Computed values

We ran r²SCAN on r²SCAN+rVV10 geometries on a C atom (in C7H9Ru; bonded to H, 2 C and Ru; one of 4 alike) of the adsorbed product of the step O-H* + Ru(EtCp)(dmpd) → O-Ru(EtCp)* + Hdmpd (dmpd = 2,4-dimethylpentadienyl) on SiO2(101) (α-cristobalite, single SiOH: 4.9 nm⁻²) (coverage 0.61 per nm²) (remark: the product may have lower forms) and found that its Bader effective charge of carbon in the ground state is -0.08 e, its C Bader charge (core-hole state, incl. hole charge) is -1.17 e, its adsorbate's uptake of Bader electrons in response to core ionisation (overstates the charge transfer) is 0.15 and its max–min spread in initial-state C 1s chemical shifts among like atoms is 0.15 eV.
When a C atom (bonded to 2 H, O and C; one of 4 alike) of intact adsorbed Si(OEt)4 on clean NiAl(110) (coverage 1.08 per nm²) is calculated with r²SCAN on r²SCAN+rVV10 geometries (remark: partly dissociated, with a bond stretched by over 18%; the hole is probably overscreened in this small cell), the C Bader charge (core-hole state, incl. hole charge) is -0.56 e and the adsorbate's uptake of Bader electrons in response to core ionisation (overstates the charge transfer) is 0.49.
When a C atom (bonded to O and Ru, and to 3 Mo of the surface) of intact adsorbed tricarbonyl(2,3-dimethylbutadiene)ruthenium on 0.5 ML O(3-fold hollow)/Mo(110)-(2×1) (coverage 0.89 per nm²) is calculated with r²SCAN on r²SCAN+rVV10 geometries (remark: at best metastable, as a reacted form is lower), the Bader effective charge of carbon in the ground state is 0.00 e, the C Bader charge (core-hole state, incl. hole charge) is -0.59 e and the adsorbate's uptake of Bader electrons in response to core ionisation (overstates the charge transfer) is 1.05.
When a C atom (in C8H13HfO; bonded to 3 H and Hf, and to Hf of the surface) of the adsorbed product of the step O-H* + Hf(MeCp)2Me(OMe) → O-Hf(MeCp)Me(OMe)* + MeCpH on hydroxylated (-111) face of monoclinic-phase HfO2 bearing 2.3 terminal and 2.3 bridging OH groups per square nanometer (coverage 0.76 per nm²) is calculated with r²SCAN on r²SCAN+rVV10 geometries (remark: the product may have lower forms), the Bader effective charge of carbon in the ground state is -0.57 e, the C Bader charge (core-hole state, incl. hole charge) is -1.26 e and the adsorbate's uptake of Bader electrons in response to core ionisation (overstates the charge transfer) is 0.19.
When a C atom (in C2H6N; bonded to 3 H and N; one of 2 alike) of the adsorbed product of the step Hf(NMe2)4 → Hf(NMe2)3* + NMe2* on bare (111)-oriented iridium surface (coverage 0.98 per nm²) is calculated with r²SCAN on r²SCAN+rVV10 geometries (remark: the product may have lower forms), the Bader effective charge of carbon in the ground state is 0.34 e, the C Bader charge (core-hole state, incl. hole charge) is -0.77 e, the adsorbate's uptake of Bader electrons in response to core ionisation (overstates the charge transfer) is 0.63 and the max–min spread in initial-state C 1s chemical shifts among like atoms is 0.10 eV.
We ran r²SCAN on r²SCAN+rVV10 geometries on a C atom (bonded to 2 H and 2 C) of intact adsorbed Si(nPr)Cl3 on clean TiN(100) (coverage 0.86 per nm²) (remark: at best metastable, as a reacted form is lower; a bond of the surface opens) and found that its Bader effective charge of carbon in the ground state is -0.02 e.
We ran r²SCAN on r²SCAN+rVV10 geometries on a C atom (bonded to 3 H and N; one of 4 alike) of intact adsorbed SiMe2(NMe2)2 on bare monoclinic ZrO2(-111) (coverage 0.75 per nm²) and found that its Bader effective charge of carbon in the ground state is 0.28 e, its C Bader charge (core-hole state, incl. hole charge) is -0.81 e, its adsorbate's uptake of Bader electrons in response to core ionisation (overstates the charge transfer) is 0.12 and its max–min spread in initial-state C 1s chemical shifts among like atoms is 0.25 eV.
When a C atom (bonded to 2 H, C and In; one of 3 alike) of intact adsorbed InEt3 on amorphous InGaZnO4 with 6.9 OH per nm² (coverage 0.86 per nm²) is calculated with r²SCAN on r²SCAN+rVV10 geometries (remark: one small patch, and a learned potential made the glass; the surface is metastable, as it has a lower form), the Bader effective charge of carbon in the ground state is -0.27 e, the C Bader charge (core-hole state, incl. hole charge) is -1.13 e, the adsorbate's uptake of Bader electrons in response to core ionisation (overstates the charge transfer) is 0.07 and the max–min spread in initial-state C 1s chemical shifts among like atoms is 0.25 eV.